Calculated properties

* otherwise H-covered Ge(110), reaction Ga(CH3)2* + H* → GaCH3* + CH4(g) (elimination from an adsorbed fragment; the group's CH3 leaves with the other site's H) at two bonded surface atoms (Ge-Ga(CH3)2 and Ge-H), 1.36 nm² cell: transition-state theory on ωB97M-V//r2SCAN+rVV10 with a CCSD(T) cluster correction (remark: not checked against measurements) log10 of the rate constant of crossing the barrier in s⁻¹ (300 °C) -5.2, log10 of the rate constant of crossing the barrier in s⁻¹ (400 °C) -2.5, log10 of the rate constant of crossing the barrier in s⁻¹ (500 °C) -0.5
* amorphous-phase Ta<sub>2</sub>O<sub>5</sub>, one triplet O2 molecule: r2SCAN+rVV10 (remark: not checked against measurements; a learned potential made the glass; the search can miss sites where the gas takes an electron or reacts; in some cells the barrier is only a lower bound for its path, or one of the path's saddles is unconfirmed, so the barrier may be too low, or a lower path may be missing, or the gas only turns or shifts at the saddle, or the top is approximate, as no saddle converged) barrier to permeation (highest point of the easiest path through the glass, relative to the free gas, median over 5 cells) 2.02 eV, barrier to permeation with zero-point energy (highest point of the easiest path through the glass, relative to the free gas, median over 5 cells) 2.07 eV, barrier to diffusion (highest point of the easiest path through the glass, relative to the lowest site, median over 5 cells) 2.06 eV, barrier to diffusion with zero-point energy (highest point of the easiest path through the glass, relative to the lowest site, median over 5 cells) 2.07 eV
* the aqueous cleavage of the Ge-Si bond of Ge(SiH3)3-SiH3 (a cluster model of SiGe) by water (helped by H3PO4), 3 further explicit waters, etchant at 1 mol/L, direct path with no adduct: PBE0-D3(BJ)/SMD//B3LYP-D4 (remark: this method missed its lab check; ωB97M-V's barriers for Ge and SiGe are far above those from measured etch rates) Gibbs energy barrier at 25 °C (largest rise from the reactants or any minimum reached first) 199.8 kJ/mol, log10 of the Eyring rate per bond in s⁻¹ (25 °C, 1 mol/L of etchant) -22.2
* wurtzite ZnO, Zn-site Na next to Zn-site Ga (Na<sub>Zn</sub>–Ga<sub>Zn</sub>), charge 0, C1 symmetry, local vibrational mode: the highest of 3 found about its light atoms, mostly of atoms other than the defect's Na: PBEsol at r2SCAN's lattice (remark: its lab check passed, but had no case like this; the defect has a further local mode, which wasn't calculated) harmonic wavenumber 646 cm-1
* bare GaP(110) slab, etch step *PH2 + *PH → *P + PH3(g) (PH3 forming from PH2 and a neighbouring PH; once the site has reacted with 3 HF), 1.25 nm² cell: RPBE//r2SCAN+rVV10 (remark: not checked against measurements; the initial surface may have a lower form) activation barrier 0.65 eV
* rutile GeO<sub>2</sub>, Ge-site Ir (Ir<sub>Ge</sub>), charge 0, spin 1/2, about D2h symmetry, nucleus: O with 3 Ge at 1.88 to 1.91 Å, 3.93 Å from the atom with the most spin, mean of 8 alike: DD-PBE0 on HSE06 geometries isotropic ¹⁷O hyperfine coupling a -0.82 MHz, axial ¹⁷O hyperfine coupling b (A∥ = a + 2b) -0.48 MHz, quadrupole coupling eQVzz/h of ¹⁷O 7.99 MHz, net spin on the atom (in its Voronoi cell) 0.002 electrons
* clean (100) surface of TiN, surface Ti atom (bonded to 5 N, and to O of the adsorbate; level with the adsorbate-free surface's top heavy atom; one of 3 alike) beside the adsorbed product of the step Ti(OiPr)4 → Ti(OiPr)3* + OiPr*, coverage 0.86 per nm²: r2SCAN+rVV10 (remark: not fully relaxed in its magnetic state; the product may have lower forms) shortest bond length Ti-N 2.07 Å, longest bond length Ti-N 2.17 Å, bond length Ti-O (to the adsorbate) 2.17 Å
* the reaction SiH3Cl* → SiH3* + Cl* on Si-terminated CoSi2(111) precovered with 5.4 Co per nm², 1.12 nm² cell: harmonic transition-state theory on r2SCAN+rVV10//rev-vdW-DF2 (remark: the same calculation in rev-vdW-DF2 missed its lab check on clean surfaces' barriers; the barrier may be too low, as DFT didn't follow the whole path) log10 of the reaction probability per collision from the gas (300 °C) 0.0
* thermal ALD of Ni2Al3 on Al-terminated Ni2Al3(10-11) using Ni(CO)4, AlCl3 and H2 in sequence, doses: 10 Pa for 2 s then 100 Pa for 10 s then 100 Pa for 10 s, with 5 s purges: a mean-field microkinetic model on r2SCAN+rVV10//rev-vdW-DF2 (worse than guessing on published processes) (remark: this model missed its lab check; growth from the precursor alone may be false; the model has no sink for the precursor's carbon, so any that stays limits growth; unlimited, CVD-like growth from an endless supply of gas, off the film's composition, with solid C favoured; the precursor alone deposits more if its residues can form a compound; not yet steady) net Al growth per cycle (400 °C) 0.011 atoms/nm², net Ni growth per cycle (400 °C) 5400 atoms/nm²
* amorphous Ga-Zn oxide (Ga:Zn = 1:1), Ga atom (neighbours O at 1.83, 1.83, 1.86 and 1.86 Å; nearest metal Ga at 3.05 Å; 4.16 Å from the defect) at an O vacancy with one H 3.2 Å away (charge 0; as H on metal; the missing O was bonded to 2 Ga and 1 Zn; the metals nearest to the vacant site are Ga at 1.6 Å, Zn at 1.7 Å, Zn at 2.6 Å, Ga at 3.1 Å and Ga at 3.2 Å): DFT-r2SCAN (remark: not checked against measurements; a learned potential made the glass; this method's Ga and In couplings were 30 to 70% too small in two measured radicals; the isotropic part lacks core polarization; this form is never the stable one in HSE06) isotropic ⁶⁹Ga hyperfine coupling 33.9 MHz, principal ⁶⁹Ga hyperfine value (smallest in size) 31.9 MHz, principal ⁶⁹Ga hyperfine value (middle in size) 32.3 MHz, principal ⁶⁹Ga hyperfine value (largest in size) 37.4 MHz
* monoclinic ZrO<sub>2</sub>, Zr-site Pt (Pt<sub>Zr</sub>), charge -1, spin 1/2, about C1 symmetry, nucleus: O with 3 Zr at 2.08 to 2.19 Å and 1 Pt at 2.29 Å, 2.29 Å from the atom with the most spin: r2SCAN on HSE06 geometries (remark: this charge is never the stable one; in a test radical the isotropic part was over 25% off the all-electron value) isotropic ¹⁷O hyperfine coupling a -99.1 MHz, axial ¹⁷O hyperfine coupling b (A∥ = a + 2b) -16.2 MHz
* HCOO adsorbed on Ru(10-15) precovered with 1.2 chd per nm², 1.69 nm² cell, chd: 1,3-cyclohexadiene: rev-vdW-DF2 (remark: this method missed its lab check on clean surfaces) formation energy (against H2O(g), CH4(g) and H2(g)) 0.21 eV
* baddeleyite-type HfO<sub>2</sub>, interstitial Cu next to Hf-site La (Cu<sub>i</sub>–La<sub>Hf</sub>), charge +1, spin 1/2, about C1 symmetry, nucleus: Cu with 4 O at 1.91 to 1.92 Å and 2 Hf at 2.56 Å, part of the defect and with the most spin: PBEsol on HSE06 geometries (remark: transition-metal guests' couplings missed their lab check; much of the isotropic part may be the PAW potential's error; the orbital term is left out, and may be large) isotropic ⁶³Cu hyperfine coupling a -239 MHz
* zinc-blende GaAs, interstitial H next to a Ga-on-As antisite (H<sub>i</sub>–Ga<sub>As</sub>), charge 0, spin 1/2, about Cs symmetry, nucleus: As with 4 Ga at 2.43 to 2.46 Å, 3.87 Å from the atom with the most spin: DFT-HSE06 (remark: the isotropic part lacks core polarization; in a test radical the isotropic part was over 25% off the all-electron value) isotropic ⁷⁵As hyperfine coupling a 40.5 MHz, axial ⁷⁵As hyperfine coupling b (A∥ = a + 2b) 23.4 MHz
* ZrSiO4 (I41/amd), vacancy of O next to a vacancy of O, charge +1, spin 1/2, about C2v symmetry: PBEsol on HSE06 geometries net spin on all the O atoms 0.28 electrons, net spin on all the Si atoms 0.33 electrons, net spin on all the Zr atoms 0.39 electrons
* interstitial Cl in amorphous Ga-Zn oxide (Ga:Zn = 1:5), at a site where it rests at charge -1 as a chloride ion, with Cl bonded to Zn at 2.38 Å, Zn at 2.41 Å, Zn at 2.67 Å, Fermi level at the conduction band minimum, against ½Cl2: DFT-HSE06 (remark: a learned potential made the glass; not checked against measurements; one site in one model; includes a lasting rearrangement of the glass) formation energy (charge -1) -1.87 eV